Calculated properties

## wurtzite BAs (P63mc), -0.5% biaxial strain in the (10-10) plane
BEEF-vdW results
energy relative to the unstrained cell: 0.785 meV/atom
mean in-plane stress, positive in tension: -1.762 GPa

## CdHfO3 (Cmcm)
BEEF-vdW results
volume: 13 Å³ per atom

## AlCo3Mn2 (Cmmm, orthorhombic)
rev-vdW-DF2 results
density of states within about 0.2 eV of the Fermi level: 0.477 states/eV per atom
spin polarisation near the Fermi level: 84.35 %
largest spin moment on one atom: 2.673 μB

## AsBi3Ge2Zn2 (C2, monoclinic)
HSE06 results
volume: 29 Å³ per atom

## NbS3SeW (P3m1, trigonal)
rVV10 results
elastic constant C33: 61.65 GPa
elastic constant C44: 9.59 GPa
Poisson's ratio (Hill average): 0.274

## NiSi (P4/nmm), on the lattice of PdSi
HSEsol+SOC results
lowest optical phonon at the zone centre (negative if imaginary): 132.4 cm⁻¹

## HRhTe2 (Pmn21)
r2SCAN+D3(BJ) results
volume: 22 Å³ per atom

## Al4SeS3Cl4 (P1)
rMS-RPBEl results
remark: doubtful
electron effective mass: 0.52 electron masses

## GaInS2Se (Cm, monoclinic), +1.5% (001) biaxial strain
PBEsol results
energy relative to the unstrained cell: 2.020 meV/atom
mean in-plane stress, positive in tension: 0.871 GPa

## ordered Mg0.8Zn0.2O (Immm, orthorhombic), (010) plane strained biaxially by -3%, remaining dimensions unchanged
r2SCAN results
mean distance to the nearest neighbour: 2.036 Å
shortest distance from O to its first shell of neighbours: 2.023 Å
longest distance from O to its first shell of neighbours: 2.106 Å

## Be2HgS4Zn (P3m1, trigonal)
PBEsol+D3(BJ) results
electron effective mass: 0.22 electron masses

## HI2K (I4/mcm, tetragonal)
r2SCAN+D3(BJ)-ATM results
volume: 34 Å³ per atom

## CrB-type YGe (Cmcm)
SevenNet-l3i5 (machine-learned potential) results
remark: without LO-TO splitting
highest zone-center phonon: 196 cm⁻¹

## CuK2RbSe2 (I4/mmm, tetragonal)
PBEsol results
electron effective mass: 0.37 electron masses

## Ni2CuSn (I4/mmm), +1% biaxial strain in the (001) plane
LDA+SOC results
density of states within about 0.2 eV of the Fermi level: 0.590 states/eV per atom
mean Fermi velocity: 5.134 10⁵ m/s

## BrCl2Rb (R-3m, rhombohedral)
r2SCAN results
remark: without LO-TO splitting
highest zone-center phonon: 272 cm⁻¹